[HSE06] beta-Si3N4 (space group P6_3/m, hexagonal), Zn-on-Si substitution, net spin 1 μB at charge -1 and 0 μB at charge -2 (remark: such values missed their lab check): relaxation energy (charge -1, from the geometry of charge -2) = 0.73 eV, Huang Rhys factor (charge -1, from the geometry of charge -2) = 10, effective phonon energy (charge -1, along the -1/-2 configuration coordinate) = 59 meV, relaxation energy (charge -2, from the geometry of charge -1) = 0.88 eV, Huang Rhys factor (charge -2, from the geometry of charge -1) = 11, effective phonon energy (charge -2, along the -1/-2 configuration coordinate) = 69 meV
[HISS] quartz (SiO2) (space group P3_221, trigonal), Y-on-Si substitution, net spin 1 μB at charge 0 and 0 μB at charge -1 (remark: it has rearranged away from the named sites; such values missed their lab check): relaxation energy (charge 0, from the geometry of charge -1) = 1.52 eV, relaxation energy (charge -1, from the geometry of charge 0) = 2.99 eV
[DD-r2SCAN] baddeleyite-type HfO2, As-on-O substitution, on the O site with 3 Hf neighbours at a mean 2.08 Å, net spin 0 μB at charge +7 and 1 μB at charge +6 (remark: it has rearranged away from the named sites; one charge is never the lowest (negative U); an unsure charge correction; such values missed their lab check): relaxation energy (charge +7, from the geometry of charge +6) = 2.36 eV, relaxation energy (charge +6, from the geometry of charge +7) = 2.44 eV
[DD-r2SCAN] diamond cubic Si (space group Fd-3m, cubic), substitutional Pt adjacent to substitutional Ga, net spin 0 μB at charge +1 and 1 μB at charge 0 (remark: such values missed their lab check): relaxation energy (charge +1, from the geometry of charge 0) = 0.13 eV, Huang Rhys factor (charge +1, from the geometry of charge 0) = 9.2, effective phonon energy (charge +1, along the +1/0 configuration coordinate) = 14 meV, relaxation energy (charge 0, from the geometry of charge +1) = 0.13 eV, Huang Rhys factor (charge 0, from the geometry of charge +1) = 9.6, effective phonon energy (charge 0, along the +1/0 configuration coordinate) = 14 meV
[DD-r2SCAN] 4H-SiC, interstitial H atom adjacent to a N-on-C substitution, on the quasi-cubic site of C, net spin 1 μB at charge +1 and 0 μB at charge 0 (remark: one charge is never the lowest (negative U); such values missed their lab check): relaxation energy (charge +1, from the geometry of charge 0) = 0.67 eV, Huang Rhys factor (charge +1, from the geometry of charge 0) = 10, effective phonon energy (charge +1, along the +1/0 configuration coordinate) = 60 meV, relaxation energy (charge 0, from the geometry of charge +1) = 0.89 eV, Huang Rhys factor (charge 0, from the geometry of charge +1) = 11, effective phonon energy (charge 0, along the +1/0 configuration coordinate) = 75 meV
[r2SCAN] wurtzite GaN (space group P63mc), interstitial N, net spin 1 μB at charge 0 and 0 μB at charge -1 (remark: such values missed their lab check): relaxation energy (charge 0, from the geometry of charge -1) = 0.67 eV, Huang Rhys factor (charge 0, from the geometry of charge -1) = 12, effective phonon energy (charge 0, along the 0/-1 configuration coordinate) = 49 meV, relaxation energy (charge -1, from the geometry of charge 0) = 0.67 eV, Huang Rhys factor (charge -1, from the geometry of charge 0) = 12, effective phonon energy (charge -1, along the 0/-1 configuration coordinate) = 48 meV
[HISS] InGaZnO4 (space group P2/m, monoclinic), Hg-on-Ga substitution, with its cations ordered, net spin 1 μB at charge 0 and 0 μB at charge -1 (remark: such values missed their lab check): relaxation energy (charge 0, from the geometry of charge -1) = 0.89 eV, Huang Rhys factor (charge 0, from the geometry of charge -1) = 23, effective phonon energy (charge 0, along the 0/-1 configuration coordinate) = 33 meV, relaxation energy (charge -1, from the geometry of charge 0) = 0.97 eV, Huang Rhys factor (charge -1, from the geometry of charge 0) = 27, effective phonon energy (charge -1, along the 0/-1 configuration coordinate) = 30 meV